An ordered monolayer of the thiol C12H26S (R-SH → RS* + ½ H2, R = dodecyl) on pristine (111) facet of Cu (3.64 × 10¹⁴ molecules/cm², 1 per cell) was studied in r2SCAN+rVV10 on rev-vdW-DF2 geometries (remark: not checked against measurements), where its WF of the uncoated surface equals 4.95 eV.